ScAsSe (space group I4/mmm) by DFT-r2SCAN -> Fermi-level density of states 0.10 per eV per atom
TbBe13 (space group Fm-3c) by DFT-r2SCAN -> Fermi-level density of states 0.18 per eV per atom
monoclinic ZrMnFe (space group Pm, #6) by DFT-r2SCAN -> Fermi-level density of states 0.62 per eV per atom
SrRh3Ge2 (space group Imma) by DFT-r2SCAN -> Fermi-level density of states 0.35 per eV per atom
rhombohedral Y4Rh3 (space group R-3m, #166) by DFT-r2SCAN -> Fermi-level density of states 0.46 per eV per atom
hexagonal La2Au3Zn6 (space group P-62m, #189) by DFT-r2SCAN -> Fermi-level density of states 0.45 per eV per atom
tetragonal La5In4Ge (space group P4/mmm, #123) by DFT-r2SCAN -> Fermi-level density of states 0.49 per eV per atom
tetragonal Ba2Au3AlGe4 (space group P-4m2, #115) by DFT-r2SCAN -> Fermi-level density of states 0.35 per eV per atom
orthorhombic ZnInSnSe4 (space group Imma, #74) by r2SCAN+rVV10 -> Fermi-level density of states 0.28 per eV per atom
BaPdAuIn2 (space group P4/nmm) by DFT-r2SCAN -> Fermi-level density of states 0.44 per eV per atom
cubic LiRuIn2 (space group Fm-3m, #225) by DFT-r2SCAN -> Fermi-level density of states 0.49 per eV per atom
Sc2InSb (space group I-4m2) by DFT-r2SCAN -> Fermi-level density of states 0.47 per eV per atom
Ti6C4P (space group Cmcm) by DFT-r2SCAN -> Fermi-level density of states 0.21 per eV per atom
cubic Nb2MnFe (space group Fm-3m, #225) by DFT-r2SCAN -> Fermi-level density of states 0.65 per eV per atom
trigonal HfNb2C3 (space group P-3m1, #164) by DFT-r2SCAN -> Fermi-level density of states 0.26 per eV per atom
orthorhombic SrCaAuAl (space group Amm2, #38) by DFT-r2SCAN -> Fermi-level density of states 0.80 per eV per atom
orthorhombic FeRh2Pt5 (space group Fmmm, #69) by DFT-r2SCAN -> Fermi-level density of states 0.99 per eV per atom
rhombohedral La3Pt8Bi (space group R3m, #160) by DFT-r2SCAN -> Fermi-level density of states 0.49 per eV per atom
hexagonal Mg14ZnBi (space group P-6m2, #187) by DFT-r2SCAN -> Fermi-level density of states 0.36 per eV per atom
CaZnPb (space group P63/mmc) by DFT-r2SCAN -> Fermi-level density of states 0.075 per eV per atom
tetragonal ScMn2Al4 (space group I4/mmm, #139) by DFT-r2SCAN -> Fermi-level density of states 0.51 per eV per atom
Ba2Ag4Ga3Ge (space group P-4m2) by DFT-r2SCAN -> Fermi-level density of states 0.59 per eV per atom
tetragonal HfCo2P2 (space group I4/mmm, #139) by DFT-r2SCAN -> Fermi-level density of states 0.18 per eV per atom
Pt4AgZn8 (space group Pmm2) by DFT-r2SCAN -> Fermi-level density of states 0.24 per eV per atom